Computed values

* system of two uncharged He atoms in free space, lowest-energy electronic solution found, head-on encounter, energy as E_CM: scalar-relativistic MP2 (remark: the same calculation in r2SCAN missed its lab check on noble gases' repulsion below 80 eV) internuclear separation at closest approach for E = 1 eV 1.334 Å, internuclear separation at closest approach for E = 3 eV 1.070 Å, internuclear separation at closest approach for E = 10 eV 0.768 Å, internuclear separation at closest approach for E = 30 eV 0.479 Å, internuclear separation at closest approach for E = 100 eV 0.2318 Å, internuclear separation at closest approach for E = 300 eV 0.1157 Å
* an isolated pair of neutral C and Mg atoms, lowest electronic state found, head-on collision, by centre-of-mass energy: scalar-relativistic LDA (remark: not checked against measurements) internuclear separation at closest approach for E = 1 eV 1.516 Å, internuclear separation at closest approach for E = 3 eV 1.422 Å, internuclear separation at closest approach for E = 10 eV 1.211 Å, internuclear separation at closest approach for E = 30 eV 0.918 Å, internuclear separation at closest approach for E = 100 eV 0.640 Å, internuclear separation at closest approach for E = 300 eV 0.4468 Å
* two-atom system of uncharged Te and Ta in free space, lowest-energy electronic solution found, head-on encounter, energy as E_CM: scalar-relativistic CCSD(T) (remark: not checked against measurements; lacks spin-orbit coupling, which matters here) internuclear separation at closest approach for E = 1 eV 1.964 Å, internuclear separation at closest approach for E = 3 eV 1.902 Å, internuclear separation at closest approach for E = 10 eV 1.759 Å, internuclear separation at closest approach for E = 30 eV 1.548 Å, internuclear separation at closest approach for E = 100 eV 1.259 Å
* two-atom system of uncharged Mg and Pt in free space, lowest-energy electronic solution found, head-on encounter, energy as E_CM: scalar-relativistic ωB97M-V (remark: not checked against measurements) internuclear separation at closest approach for E = 300 eV 0.783 Å, internuclear separation at closest approach for E = 1000 eV 0.553 Å, internuclear separation at closest approach for E = 3000 eV 0.3825 Å